crystal, space group, functional, remark, result
Ti4ZnBi, Cmmm, DFT (r2SCAN), -, bare conduction-electron plasma energy Ep 3.14 eV; smallest eigenvalue of the unscreened plasma frequency tensor 2.45 eV; energy of the lowest plasmon mode 16.69 eV; solar absorptance of an opaque sample 47 %; daylight transmission at 10 nm thickness 24 %; hyperbolic bandwidth 0.00 eV
ZrNi6In, P4/mmm, DFT (r2SCAN), -, "plasma energy 2.87 eV; root-mean-square Fermi velocity 2.63 ×10⁵ m/s; ρλ 20.1 ×10⁻¹⁶ Ω m²; ωp,min 2.60 eV; plasma frequency along the direction where it is highest 2.99 eV; electrical resistivity times electron mean free path (ρ·λ) for transport along the best axis 19.0 ×10⁻¹⁶ Ω m²"
RbBe2MoF8, R-3, r2SCAN+U, -, effective density of states in the valence band at 300 K 1.2e+21 cm⁻³; VB1–VB2 splitting in the spin channel of the VBM 0.17 eV; absolute energy difference between the majority- and minority-spin VBMs 1.97 eV
YCu2Te3, C2/m, r2SCAN+rVV10, -, mean atomic volume 27 Å^3/atom
RbHg2InS4, I222, r2SCAN+rVV10, -, mean atomic volume 28 Å^3/atom
Cu6Zn5Al, Cmmm, DFT (r2SCAN), -, L* (CIELAB colour) 75; CIELAB a* 36; CIELAB yellow-blue coordinate b* -2; metric chroma C*ab 36
Sc3OsC4, Immm, DFT (r2SCAN), -, G-modulus 127 GPa; Young's modulus 316 GPa; Poisson's coefficient ν 0.24; D_calc 6.72 g cm⁻³; bulk modulus under hydrostatic loading 197 GPa; universal anisotropy 0.28
CrHP2O7·7H2O, P-1, hybrid DFT (HSE06), -, calculated smallest valence-to-conduction band separation at the same k-point 5.73 eV
ScNb6Sn5, R-3m, DFT (r2SCAN), -, Sc 3d projected DOS at the Fermi level (states/eV per Sc atom) 0.25; Nb 4d projected DOS at the Fermi level (states/eV per Nb atom) 0.54; Sn 5s projected DOS at the Fermi level (states/eV per Sn atom) 0.013; Sn 5p projected DOS at the Fermi level (states/eV per Sn atom) 0.13
ScAgGe2, P4/mmm, DFT (r2SCAN), -, elastic modulus c11 112 GPa; elastic modulus c12 91.1 GPa; elastic modulus c13 67.1 GPa; elastic modulus c33 155 GPa; elastic modulus c44 22.6 GPa; elastic modulus c66 37.7 GPa
Sc3MgRh4, R-3m, DFT (r2SCAN), -, real part of the dielectric constant at a wavelength of 633 nm -6.3; imaginary relative permittivity (2nk) at 633 nm 12
V5MoSb2, P-4m2, DFT (r2SCAN), "metallic, and in good metals electrons carry most of the heat", "bulk-to-shear modulus ratio 1.99; P-wave velocity VP 6.32 km s⁻¹; transverse speed of sound 3.47 km s⁻¹; average speed of sound 3.87 km s⁻¹; θ_Debye 467 K; κL,min 1.2 W/m·K"
RbLiThTe3, Cmcm, hybrid DFT (HSE06), -, calculated smallest valence-to-conduction band separation at the same k-point 2.34 eV; calculated Eg^SOC 2.00 eV; calculated direct band gap with SOC 2.14 eV
Ca3La2Pt4, P21/c, DFT (r2SCAN), -, mean Bader effective charge QB of Ca 1.33 e; mean Bader effective charge QB of La 1.50 e; mean Bader effective charge QB of Pt -1.75 e
YCoH4, Cmcm, DFT (r2SCAN), -, mean atomic volume 8 Å^3/atom
Rb2AuGaCl6, P1, r2SCAN+rVV10, -, Rb 4p electron count per atom (filled states) 6.0; normalized first moment of the occupied Rb 4p projected density of states about the VBM -9.60 eV; Au 5d electron count per atom (filled states) 9.6; normalized first moment of the occupied Au 5d projected density of states about the VBM -1.47 eV; Ga 4s electron count per atom (filled states) 0.9; normalized first moment of the occupied Ga 4s projected density of states about the VBM -8.73 eV